Calculated properties

Within OFR2, the neutral point defect Zr_Cu in trigonal Al3Cu2PdZr3 in P31m (27-atom cell, from the pure elements) (remark: doubtful: it includes the strain energy of another functional's geometry) is found to have a defect formation enthalpy ΔHf of 2.47 eV.
The neutral point defect Va_Sc (site 1 of 2) in hexagonal Sc2S in P63mc (24-atom cell, Sc-rich) was studied in DFT (PBEsol), where its defect formation enthalpy ΔHf equals 2.08 eV.
A neutral Sn-on-S antisite (site 1 of 8) in ZrTi2SnS8 in P3m1 (36-atom cell, from the pure elements) was studied in rVV10, where its defect formation enthalpy ΔHf equals 1.50 eV.
Within DFT (r2SCAN), the neutral point defect Ga_Zr in tetragonal GaZrSe in P4/nmm (24-atom cell, from the pure elements) is found to have a defect formation enthalpy ΔHf of 3.50 eV.
Within MACE-MPA-0 (machine-learned potential), the neutral point defect Va_N (4-fold site) in orthorhombic WYN3 in Cmcm (30-atom cell, from the pure elements) is found to have a defect formation enthalpy ΔHf of 2.36 eV.
The neutral point defect Va_Sr in monoclinic strontium pyroniobate in C2/m (33-atom cell, from the pure elements) was studied in DFT (PBEsol), where its defect formation enthalpy ΔHf equals 10.52 eV.
Within PET-MAD-S 1.6 (machine-learned potential), the neutral point defect Va_Mo (next to 4 Mo and 4 Ta) in tetragonal Mo3Ta in P4/mmm (32-atom cell, Ta-rich) is found to have a defect formation enthalpy ΔHf of 2.85 eV.
Within DFT (PBEsol), the neutral point defect Va_O (site 8 of 8) in monoclinic Na2Te3Mo3O16 in C2 (24-atom cell, from the pure elements) is found to have a defect formation enthalpy ΔHf of 2.64 eV.